Calculated properties

According to DFT (r2SCAN), the (001) face of Co4GaSe8 (F-43m) (thickness t = 10.0 Å) has a mean NN distance of 2.328 Å, a slab thickness d between the centres of the outermost atoms of 7.857 Å and a minimum interatomic distance of 2.237 Å.
According to hybrid DFT (HSE06), a neutral Ga vacancy in CsGaBr4 (Pnma) (24-atom cell) has a calculated HOMO-LUMO energy gap ΔEHL of 1.695 eV, a net μ_spin per cell of 1 μ_B and a maximum spin magnetic moment on a single atom of 0.428 μ_B.
At the r²SCAN+rVV10 level, the point defect Ni_Ti in ZrTiTe4 (P2/m) (1/4 substitution) shows a unit-cell edge length a of 6.609 Å, a b of 3.894 Å, a unit-cell edge length c of 6.735 Å, an average of the 6 shortest interatomic distances from the doping site of 2.667 Å and a ΔV_atom/V_atom of -0.651 %.
At the PET-MAD-S 1.6 (machine-learned potential) level, Ta4Nb2Mo (Cmmm) shows a Voigt–Reuss–Hill shear modulus of 68.85 GPa, a Hill-averaged Young's modulus of 182.4 GPa, an ω_max(Γ) of the simulation cell of 323.4 cm⁻¹, a Ta4Nb3–Ta4Mo3 mixing energy (P6/mmm endmembers as reference) of -4.068 meV/atom, a ν (Hill average) of 0.325 and an isotropic aggregate VP of 4.472 km s⁻¹.
At the DFT (PBEsol) level, Sc12CuIn3 (P4/mmm) shows a unit-cell edge length a of 4.442 Å and a unit-cell edge length c of 17.49 Å.
According to DFT (PBEsol), a two-dimensional crystal of Nb2Mo2O11 (R-3m) (number of layers: 1) has a VBM depth below vacuum of 8.74 eV.
According to r²SCAN+D3(BJ)-ATM, the (100) face of Cu2ZrS3 (C2/m) (thickness t = 9.1 Å) has a specific surface energy of 0.51 J m-2.
At the DFT-LDA level, Y3NiAl3 (P-1) shows an electronic density of states near the Fermi level (within about 0.4 eV) of 0.861 states/eV per atom.
At the MACE-MPA-0 (machine-learned potential) level, Zn2Hg3Se2Te3 (Cm) shows a formation energy from the elements of -0.33 eV/atom.
According to optPBE-vdW, SnSi3C (R3m) has an electronic density of states near the Fermi level (within about 0.2 eV) of 0.137 states/eV per atom.
According to BEEF-vdW, the neutral point defect V_Fe in Zr2Fe3Ni (P6_3/mmc) (supercell of 36 atoms) (remark: doubtful) has an electronic density of states near the Fermi level (within about 0.4 eV) of 1.020 states/eV per atom, a spin polarization ratio near the Fermi energy of 2.98 %, a net μ_spin per cell of 1.307 μ_B and a maximum spin magnetic moment on a single atom of 1.666 μ_B.
According to SG4, the (100) face of SrCu2SiS4 (I-42m) (thickness t = 12.3 Å) has a CBM depth below vacuum of 3.18 eV.
At the DFT (r2SCAN) level, the (010) face of La2InGe (Amm2) (thickness t = 6.9 Å) (remark: doubtful: the cell's symmetry or starting geometry may have kept it from a lower structure) shows an electronic density of states near the Fermi level (within about 0.2 eV) of 1.397 states/eV per atom.
At the TM level, Pt4SeS7 (Pm) (remark: doubtful: it includes the strain energy of another functional's geometry) shows a PtS2–PtSe2 mixing energy (R-3m endmembers as reference) of 2.900 meV/atom.
At the PET-OMat-S (machine-learned potential) level, La3Y3PSb5 (P1) shows a cell volume per atom of 31.1 Å3/atom.
At the DFT (r2SCAN) level, BaAlAsPO8 (P3m1) shows an electronic density of states near the Fermi level (within about 0.4 eV) of 0.528 states/eV per atom, a Voigt–Reuss–Hill shear modulus of 39.56 GPa, a Hill-averaged Young's modulus of 101.6 GPa, a ν (Hill average) of 0.284, an isotropic aggregate VP of 5.805 km s⁻¹ and a polycrystalline transverse sound velocity of 3.189 km s⁻¹.